DFT results

LiSrV₂O₆ (Cmmm) | PBE+U | V/N 11.1 Å³ per atom
Cs₄AlNbBr₁₂ (R-3m) | DFT (PBE) | V/N 39.1 Å³ per atom